Computed values

Within HSE06, NiCuSn2 in #11 is found to have an enthalpy of formation of -0.09 eV per atom.